Compound; Space group; Case; Method; Remark; Result
hexagonal ZrWC2; P-6m2, no. 187; -2% biaxial strain in the (0001) plane; PET-OMat-S (machine-learned potential); -; "E(ε) − E(0) 15.56 meV/atom; average in-plane stress (tensile positive) -10.90 GPa"
monoclinic Co2PdFe; P21/m, no. 11; -2.25% biaxial strain in the (001) plane, other dimensions held; MACE-MPA-0 (machine-learned potential); -; "E(ε) − E(0) 13.56 meV/atom; average in-plane stress (tensile positive) -8.211 GPa"
Ru2Rh; C2/c; +2.4% uniaxial strain along [001]; PET-OMat-S (machine-learned potential); -; "E(ε) − E(0) 8.224 meV/atom; uniaxial stress (tension positive) 8.059 GPa"
trigonal InGaAlP3; P3m1, no. 156; +2% biaxial strain in the (0001) plane; GFN1-xTB (tight binding); -; "E(ε) − E(0) 7.689 meV/atom; average in-plane stress (tensile positive) 2.615 GPa"
GeSe; -; 2D form, -1.5% biaxial strain in its plane; RPBE; doubtful: it relaxed to a cell whose proportions differ from the given one's by over 8%; "E(ε) − E(0) 2.597 meV/atom; mean in-plane stress (σ_xx + σ_yy)/2 (negative in compression) -0.659 N/m"
L11 NiCu; R-3m, no. 166; +2% biaxial strain in the (0001) plane; EAM (force field); -; "E(ε) − E(0) 8.492 meV/atom; average in-plane stress (tensile positive) 5.643 GPa"
hexagonal Ru9Rh; P-6m2, no. 187; +1.2% biaxial strain in the (0001) plane; PET-OMat-S (machine-learned potential); -; "E(ε) − E(0) 7.306 meV/atom; average in-plane stress (tensile positive) 6.711 GPa"
trigonal HfTiSn3S5Se5; P3m1, no. 156; -1.5% biaxial strain in the (0001) plane; PBE+D3(BJ); -; "E(ε) − E(0) 4.878 meV/atom; average in-plane stress (tensile positive) -2.225 GPa"
AlVSe4; -; 2D form, +1.5% biaxial strain in its plane; GGA-PBEsol; -; "E(ε) − E(0) 4.018 meV/atom; mean in-plane stress (σ_xx + σ_yy)/2 (negative in compression) 1.151 N/m"
monoclinic CdSnO3; C2/m, no. 12; -3.6% biaxial strain in the (001) plane; MACE-MPA-0 (machine-learned potential); -; "E(ε) − E(0) 14.00 meV/atom; average in-plane stress (tensile positive) -3.802 GPa"
monoclinic HfTi3O8; C2/m, no. 12; -2% biaxial strain in the (100) plane; GGA-PBEsol; -; "E(ε) − E(0) 8.941 meV/atom; average in-plane stress (tensile positive) -6.390 GPa"
B5P3As2; R3m; -1.5% uniaxial strain along [0001]; PET-OMAD-S (machine-learned potential); -; "E(ε) − E(0) 2.711 meV/atom; uniaxial stress (tension positive) -4.856 GPa"
monoclinic HfZr6CN6; Cm, no. 8; -1.5% biaxial strain in the (100) plane; PET-MAD-S 1.6 (machine-learned potential); -; "E(ε) − E(0) 8.747 meV/atom; average in-plane stress (tensile positive) -7.848 GPa"
trigonal Cd2ZnSeTe2; P3m1, no. 156; +1.6% biaxial strain in the (10-10) plane; GGA-PBEsol; -; "E(ε) − E(0) 3.070 meV/atom; average in-plane stress (tensile positive) 1.085 GPa"
SiO2; P6222; +0.8% biaxial strain in the (10-10) plane; non-SCC DFTB (tight binding); -; "E(ε) − E(0) 1.122 meV/atom; average in-plane stress (tensile positive) 1.728 GPa"
monoclinic ZrCl4; P2/c, no. 13; -2.4% uniaxial strain along [100]; PBE+D3(BJ); -; "E(ε) − E(0) 0.842 meV/atom; uniaxial stress (tension positive) -0.330 GPa"
CuAlTe2; -; sheet, +3% uniaxial strain in its plane, at right angles to a shortest lattice vector; PET-MAD-S 1.6 (machine-learned potential); -; "E(ε) − E(0) 5.133 meV/atom; σ_2D (uniaxial, tensile positive) 1.336 N/m"
FeSi-type CoSi; -; +3% biaxial strain in the (001) plane, other dimensions held; GGA-PBE; -; "E(ε) − E(0) 27.67 meV/atom; average in-plane stress (tensile positive) 12.64 GPa"
trigonal MgCdZn2O4; P3m1, no. 156; +0.75% biaxial strain in the (0001) plane; MACE-MPA-0 (machine-learned potential); -; "E(ε) − E(0) 0.717 meV/atom; average in-plane stress (tensile positive) 1.127 GPa"
monoclinic In2GaAlN4; Pm, no. 6; -1% uniaxial strain along [001]; GGA-PBEsol; -; "E(ε) − E(0) 0.853 meV/atom; uniaxial stress (tension positive) -1.980 GPa"
trigonal WMoPt3Al7; P312, no. 149; -1.5% biaxial strain in the (11-20) plane; PET-OMat-S (machine-learned potential); -; "E(ε) − E(0) 5.406 meV/atom; average in-plane stress (tensile positive) -3.842 GPa"
trigonal Li2SrSiO4; P3121, no. 152; +1.12% shear strain between [11-20] and [1-100]; GGA-PBEsol; -; "E(ε) − E(0) 0.246 meV/atom; shearing stress (τ) 0.623 GPa"
monoclinic Sc2InN3; C2/m, no. 12; -2.4% biaxial strain in the (001) plane, other dimensions held; SevenNet-0 (machine-learned potential); -; "E(ε) − E(0) 19.82 meV/atom; average in-plane stress (tensile positive) -11.92 GPa"
WTe2; -; 2D form, -1.6% uniaxial strain in its plane, at right angles to a shortest lattice vector; Stillinger-Weber (force field); -; "E(ε) − E(0) 2.498 meV/atom; σ_2D (uniaxial, tensile positive) -1.362 N/m"